DFT results

DFT-r2SCAN run on Ge3N8Si3 in C2 finished: electron band mass = 0.37 m0
DFT-PBEsol run on O6SY2 in I-42m finished: electron band mass = 1.05 m0
rVV10 run on BiInSe2 in R3m, +1% axial strain in the [1-100] direction (remark: doubtful: the gap is so narrow that the bands may be inverted) finished: electron band mass = 0.13 m0
DFT-PBEsol run on AlGaIn2S4 in P1 (remark: doubtful: the gap is so narrow that the bands may be inverted) finished: electron band mass = 0.24 m0
WC run on aluminum titanate in Pnnm, biaxially strained by +3% in the (010) plane finished: electron band mass = 2.09 m0
DFT-r2SCAN run on NaO12SbV4 in P-1, biaxially strained by +3% in the (001) plane finished: electron band mass = 3.03 m0
DFT-r2SCAN run on BiCl6InRb2 in R3 finished: electron band mass = 1.07 m0
HSE06+D3 run on alpha-krypton difluoride, under 2 GPa pressure finished: electron band mass = 0.99 m0
DFT-r2SCAN run on Li2O in Pnma, -1.5% biaxial strain in the (100) plane finished: electron band mass = 0.84 m0
DFT-HSE06 run on Cs2S2Se in Cmc2_1 finished: electron band mass = 0.63 m0
mTASK run on NaAlTe2 in P-3m1 finished: electron band mass = 0.35 m0
DFT-PBEsol run on C4CoN4Se4Zn in I-4 (remark: doubtful) finished: electron band mass = 3.16 m0
SCAN run on Ruddlesden-Popper Ba2SnO4 in I4/mmm, +2% uniaxial strain along [110] finished: electron band mass = 0.40 m0
DFT-PBEsol run on copper zinc germanium sulfide in Ama2 finished: electron band mass = 0.11 m0
DFT-HSE06 run on PtSeO4 in Cmcm finished: electron band mass = 0.46 m0
HLE16 run on Ca3O9Sc4 in R3 finished: electron band mass = 2.25 m0
DFT-PBEsol run on AgClH2O in Pmma, biaxially strained by -2% in the (001) plane finished: electron band mass = 0.35 m0
M11-L run on Al5PAs2Sb2 in I-4m2, on the lattice of Ga5PAs2Sb2 finished: electron band mass = 0.29 m0
TASK run on AgKO2 in Pmmm, (001) biaxial strain, ε_∥ = -3%, ε_⊥ = 0 finished: electron band mass = 0.96 m0
HSE06+D3(BJ) run on C4H9NO4Se in Pc, (001) biaxial strain, ε_∥ = +1.6%, ε_⊥ = 0 finished: electron band mass = 2.23 m0
PBEsol+D3(BJ) run on hydrogen bromide phase III, biaxially strained by +1.2% in the (001) plane finished: electron band mass = 0.36 m0
DFT (LDA) run on SrPtF6 in Fm-3m (remark: doubtful) finished: electron band mass = 1.33 m0
rVV10 run on SbScSe3 in P2_1/m, biaxially strained by +0.8% in the (001) plane finished: electron band mass = 0.64 m0
rVV10 run on C14H14Cl2N2OZn in P-1 (remark: doubtful: the cell isn't fully relaxed) finished: electron band mass = 5.40 m0